Calculated properties

Formula & Symmetry & Case & Functional & Remark & Result \\
\hline
IrMn & P4/mmm & +3% uniaxial strain along [110], other dimensions held & PBE & doubtful & net magnetic moment μ 0.62 Bohr magnetons per atom \\
chlorine trifluoride & Cmc2₁ & - & LDA & doubtful & electron effective mass 3.49 mₑ \\
SnHfO₄ & Cmmm & +3% biaxial strain in the (001) plane, other dimensions held & PBE & - & computed min. direct gap 1.751 eV \\
Fe₃Y & R3̄m & - & PBEsol & - & mean atomic volume 14.2 Å^3/atom \\
MoWSe₂Te₂ & P3m1 & -1.5% biaxial strain in the (0001) plane & PBE+D3(BJ) & doubtful: the k-points may have missed a band edge, or a crossing of bands & electron effective mass 0.43 mₑ \\
NbTiBa₂O₆ & P4/mmm & - & SevenNet-l3i5 (machine-learned potential) & - & mean atomic volume 13.8 Å^3/atom \\
rock-salt LuBi & Fm-3m & +1.6% uniaxial strain along [111] & PBEsol & - & mean density of states in a window of roughly ±0.2 eV centred on EF 0.153 states/eV per atom; average Fermi velocity 7.559 10⁵ m/s; elastic strain energy 1.387 meV atom⁻¹; longitudinal stress in uniaxial tension (+) or compression (−) 1.006 GPa \\
CuAu-I ordered Ga₀.₅In₀.₅As & - & at 1.5 GPa & r2SCAN & without LO-TO splitting & highest-frequency Γ mode without LO–TO splitting 255 cm^-1 \\